{"compound": "FeRuAg₂O₈", "space_group": "I-4", "method": "LDA", "magnetic moment per atom [μ_B/atom]": 0.10}
{"compound": "WMoCr2C2", "space_group": "Pm", "method": "HSE06", "mean atomic volume [Å^3/atom]": 10.9}